First-principles data

| Crystal | Space group | Case | Functional | Remark | ⁷³Ge hyperfine principal value A_1 (ordered by increasing magnitude) [MHz] | Germanium-73 hyperfine tensor eigenvalue with the middle absolute value [MHz] | Largest-magnitude principal value of the ⁷³Ge hyperfine tensor [MHz] |
|---|---|---|---|---|---|---|---|
| diamond-cubic Ge | Fd-3m | C on Ge's site next to a vacancy of Ge, at the measured lattice, charge -1, spin 1/2, about Cs symmetry, nucleus: Ge with 4 Ge at 2.44 to 2.48 Å, 3.55 Å from the atom with the most spin, mean of 2 alike | HSE | sensitive to the k-mesh; rough, as it's sensitive to the k-mesh; the isotropic part lacks core polarization | -11.8 | -12.1 | -20.6 |